DFT (r2SCAN) predicts that ZrB2P2 (P-6m2) has a V/N of 13 Å3/atom.

r2SCAN+U predicts that Ti3SiO8 (P21/c) has a ΔE vs. competing phases of 77 meV atom⁻¹.

r2SCAN+rVV10 gives orthorhombic NbNi2As3 (Pmc21, no. 26) a volumetric mass density of 8.10 g cm⁻³, a ΔE vs. competing phases of 28 meV atom⁻¹, a cohesive energy of 4.75 eV atom⁻¹ and a density of states at the Fermi energy of 0.38 per eV per atom.

r2SCAN+U predicts that ZrV2O5 (P21/c) has an E_f of -3.0 eV atom⁻¹.

r2SCAN+rVV10 gives BaMgAsF (P4/nmm) a shear elastic modulus of 31 GPa and a modulus of elasticity of 77 GPa.

DFT-PBEsol gives orthorhombic LiNiMo2N4 (Pbcm, no. 57) a site magnetic moment (max.) of 0.55 μ_B, a saturation magnetisation μ_0M_s of 0.00 T, an abs(P(EF)) of 0.00 % and a magnetic energy difference ΔE = E_other − EFM (lowest-energy other order) of -6 meV per magnetic atom.

DFT (r2SCAN) gives cubic Mn7ScS8 (Fm-3m, no. 225) a bulk modulus K of 87 GPa.

r2SCAN+U predicts that Ti2O3 (I41/amd) has an E_f of -3.0 eV atom⁻¹. Experiment gives Ti2O3 (R-3c) a formation enthalpy of -1519.8 kJ/mol (298 K).

r2SCAN+rVV10 gives monoclinic NiHfTe4 (P2/m, no. 10) an E_f of -0.4 eV atom⁻¹.

Boltzmann equation in r2SCAN+rVV10 gives cubic NaCuTe (F-43m, no. 216) (temperature: 300) an average lattice thermal conductivity at room temperature from the Boltzmann transport equation with r2SCAN of 0.86 W/mK, a lowest principal lattice thermal conductivity at room temperature from the phonon Boltzmann equation with r2SCAN force constants of 0.86 W/mK, a r2SCAN Boltzmann-transport lattice thermal conductivity anisotropy (highest/lowest direction) at room temperature of 1.00, an average frequency-normalised phonon linewidth at room temperature (Boltzmann transport, r2SCAN) of 6.40 % and a ratio of coherence conductivity κc to total lattice thermal conductivity κL at room temperature (BTE with the r2SCAN functional) of 10.00 %.

r2SCAN+U predicts that spinel cobalt(II) orthosilicate (remark: the magnetic order is undecided) has a net magnetic moment μ of 0.9 μB/atom.

DFT (r2SCAN) gives orthorhombic MgBeH4 (Pnma, no. 62) a theoretical bandgap energy of 4.4 eV.